PBEsol predicts that tetragonal Zr₄RhGa (I422) has a line resistivity at 8 nm linewidth and 300 K (square cross-section) of 48.1 μΩ-cm. PBEsol gives rhombohedral In₃Se₂ (R3̄m) a line resistivity at 8 nm linewidth and 300 K (square cross-section) of 61.3 μΩ-cm. PBEsol gives tetragonal Zr₄N₅ (I4/m) a line resistivity at 8 nm linewidth and 300 K (square cross-section) of 68.0 μΩ-cm. PBEsol predicts that rhombohedral ScSnO₂ (R3̄m) has a line resistivity at 8 nm linewidth and 300 K (square cross-section) of 17.4 μΩ-cm. PBEsol predicts that monoclinic Ti₄NbC₄ (C2/m) has a line resistivity at 8 nm linewidth and 300 K (square cross-section) of 34.6 μΩ-cm. PBEsol gives orthorhombic ScTi₂N₂ (Immm) a line resistivity at 8 nm linewidth and 300 K (square cross-section) of 31.7 μΩ-cm. PBEsol gives hexagonal V₂SiC (P6₃/mmc) a line resistivity at 8 nm linewidth and 300 K (square cross-section) of 33.9 μΩ-cm.